Simulation summary

Q: What does r²SCAN+D3(BJ) give for Ti3TeSe2 (space group C2/m)?
A: The mass per unit volume is 5.990 g/cc, the mean nearest-neighbour distance is 2.612 Å, the unit cell dimension a is 14.59 Å, the lattice parameter b is 4.855 Å, the unit cell dimension c is 6.719 Å and the interaxial angle β in the conventional cell is 90.66 deg.